Calculated properties

formula	space group	method	plasma frequency along b [eV]	plasma frequency along c [eV]	highest plasma frequency of any direction [eV]
Y2TeI2	R-3m	r2SCAN+rVV10	3.80	0.41	3.80
NaHf3S6	#164	r2SCAN+rVV10	3.24	0.22	3.24
hexagonal BaZrSe3	-	r2SCAN+rVV10	0.42	0.35	0.42
Hf2Te3	#194	r2SCAN+rVV10	1.92	0.18	1.92
Rh3InPbS2	#166	r2SCAN+rVV10	0.56	0.30	0.56
CsNb2S4	#58	r2SCAN+rVV10	0.16	2.45	2.68
CsPdSn	#62	r2SCAN+rVV10	4.07	2.87	4.07